We ran DFT (PBE) on a (110) surface slab of HgTe (about 12 Å thick, with sulfur in place of the outermost tellurium) and found that its valence band maximum below the vacuum level is 5.18 eV.
We ran DFT-LDA on GaAl₃P₃As(11-20) surface [R3m] (3.9 Å thin film) and found that its valence band maximum below the vacuum level is 5.99 eV.
When Be₂CdZnTe₃Se(010) surface [Cm] (10.3 Å thin film) is calculated with DFT-LDA, the valence band maximum below the vacuum level is 5.68 eV.
We ran PBE+D2 on a freestanding sheet of NiClBr [R3m] (2-layer slab) (remark: doubtful) and found that its valence band maximum below the vacuum level is 5.41 eV.
When ordered In₀.₅Ga₀.₅Sb(11-20) surface [P3m1] (6.7 Å thin film) is calculated with DFT (PBEsol), the valence band maximum below the vacuum level is 4.94 eV.
We ran DFT-LDA on the (11-20) surface of In2GaP2As [P3m1] (8.2 Å film) and found that its valence band maximum below the vacuum level is 5.26 eV.
We ran DFT (PBEsol) on the (11-20) surface of In4GaP5 [R3m] (4.1 Å film) and found that its valence band maximum below the vacuum level is 5.46 eV.
We ran DFT (r2SCAN) on the (100) surface of FeB-type TiSi [Pnma] (6.5 Å film) and found that its valence band maximum below the vacuum level is 2.95 eV.
We ran DFT (PBEsol) on YScAlN₃(11-20) surface [P3m1] (6.4 Å thin film) and found that its valence band maximum below the vacuum level is 3.41 eV.
We ran BLYP+D3 on a freestanding sheet of ZnPS₃ [C2/m] (3-layer slab) and found that its valence band maximum below the vacuum level is 5.73 eV.
When In₂GaP₃(100) surface [Imm2] (8.0 Å thin film) is calculated with PW91, the valence band maximum below the vacuum level is 5.27 eV.
We ran rSCAN on antifluorite K₂Te(111) surface (14.3 Å thin film) and found that its valence band maximum below the vacuum level is 3.71 eV.
When cubic SrCl₂(110) surface (7.3 Å thin film) is calculated with HSE06@PBE, the valence band maximum below the vacuum level is 6.95 eV.
We ran r2SCAN+D3(BJ) on InAl₂As₂Sb(100) surface [Imm2] (8.4 Å thin film) and found that its valence band maximum below the vacuum level is 5.22 eV.
We ran DFT (PBEsol) on the (010) surface of CaMgSi [Pnma] (11.0 Å film) and found that its valence band maximum below the vacuum level is 3.47 eV.
We ran HSE06@PBE on a (111) surface slab of CdF₂ (with a thickness of about 10 Å) and found that its valence band maximum below the vacuum level is 9.97 eV.
We ran DFT (PBEsol) on the (001) surface of RuTe2 [Pa-3] (9.6 Å film) and found that its valence band maximum below the vacuum level is 4.81 eV.
When LiGaGe-type LiZnSb(10-10) surface (15.5 Å thin film) is calculated with HSE06@PBE, the valence band maximum below the vacuum level is 4.52 eV.
We ran PBE0@PBE on ordered Ca₀.₅Sr₀.₅O₂(100) surface [I422] (4.9 Å thin film) and found that its valence band maximum below the vacuum level is 5.75 eV.
When ordered AlAs₀.₇₅Sb₀.₂₅(010) surface [Cm] (8.3 Å thin film) is calculated with DFT (PBE), the valence band maximum below the vacuum level is 5.21 eV.
We ran hybrid DFT (HSE06) on ZrSiC₂(11-20) surface [R3m] (8.2 Å thin film) and found that its valence band maximum below the vacuum level is 4.04 eV.
When cinnabar CdTe(10-10) surface (17.0 Å thin film) is calculated with DFT (r2SCAN), the valence band maximum below the vacuum level is 5.03 eV. Experimentally, CdTe (F-43m) has an ionisation energy of 5.72 eV.
We ran r2SCAN+D3(BJ) on the (11-20) surface of ScGa3C3 [P-6m2] (8.6 Å film) and found that its valence band maximum below the vacuum level is 4.01 eV.
When the (11-20) surface of CdZnO2 [R3m] (3.4 Å film) is calculated with DFT (PBE), the valence band maximum below the vacuum level is 5.54 eV.